Formula, System, Method, Remark, Result
"4H-SiC(0001), with one H on each top Si atom", "reaction Si-H* + HfCl4 → Si-HfCl3* + HCl (ligand exchange on a hydrogen-ended surface), 0.98 nm² cell", RPBE//r2SCAN+rVV10, not checked against measurements; on the hexagonally stacked one of this polytype's two terraces, "activation barrier (from the adsorbed state) 3.31 eV; transition-state energy (relative to the separated reactants) 3.48 eV; reverse barrier (from the adsorbed products) 0.75 eV; overall barrier (largest rise from any state to a later one, desorption included) 3.48 eV"
TaNBr₄* dissociation to TaNBr₃* + Br* over ε-TaN(101̄1) with N termination, -, harmonic transition-state theory on optB88-vdW//rev-vdW-DF2, the same calculation in rev-vdW-DF2 missed its lab check on barriers, "log10 of the forward rate constant in s⁻¹ (200 °C) 10.6; log10 of the forward rate constant in s⁻¹ (300 °C) 10.9; log10 of the forward rate constant in s⁻¹ (400 °C) 11.1; log10 of the backward rate constant in s⁻¹ (300 °C, per site at unit coverages) -0.9"
"amorphous mixed oxide of indium, gallium and zinc in the atomic proportions 5:1:3", "O atom (bonded to 2 In and 2 Zn; 3.51 Å from the defect) at an O vacancy (charge 0; the missing O was bonded to 3 In and 1 Zn; nearest metals In at 1.7 Å, In at 1.9 Å, Zn at 2.2 Å, In at 2.7 Å and In at 3.5 Å)", r²SCAN, such values missed their lab check; a learned potential made the glass, quadrupole coupling C_Q of ¹⁷O -3.37 MHz; field-gradient asymmetry η 0.81
single oxygen vacancy with 2 extra H near the amorphous SiO₂/amorphous InGaZnO₄ heterointerface (model 2), 1.7 Å into the amorphous SiO2 from interface 1, HISS, one site in one model; includes a wider rearrangement of the stack; the passivant doesn't stay bonded at the defect; its depth differs with its charge; not checked against measurements, binding energy (positive if bound) relative to 2 free H atoms (charge +2 before and after) 5.84 eV
gas-phase abstraction WH2Cp2 + CH3 → WHCp2 + CH4, -, ωB97M-V//ωB97X-D3(BJ), this method missed its lab check on transition metals' reaction enthalpies; strong spin-orbit coupling is left out, reaction enthalpy at 298 K -136.0 kJ/mol; Gibbs energy of reaction at 100 °C and 1 bar -136.1 kJ/mol; Gibbs energy of reaction at 200 °C and 1 bar -135.6 kJ/mol; Gibbs energy of reaction at 300 °C and 1 bar -134.9 kJ/mol; Gibbs energy of reaction at 400 °C and 1 bar -133.9 kJ/mol
WO₂Cl₂(a) + H(a) → WO₂Cl(a) + HCl(a) on tetragonal WSi₂(112) (Si-terminated), -, r2SCAN+rVV10//rev-vdW-DF2, this method puts whole depositions too far uphill, reaction energy (each species adsorbed separately) 1.03 eV
neutral THF loss from gaseous Ni(CO)₃(thf) upon electron attachment to give Ni(CO)₃⁻, thf: tetrahydrofuran, ωB97M-V//ωB97X-D3(BJ), not checked against measurements, thermochemical threshold energy at 0 K -0.52 eV
CH₃CH₂CH₂C on Pt(111), -, optB88-vdW//rev-vdW-DF2, the same calculation in rev-vdW-DF2 missed its lab check, formation energy (against CH4(g) and H2(g)) 1.90 eV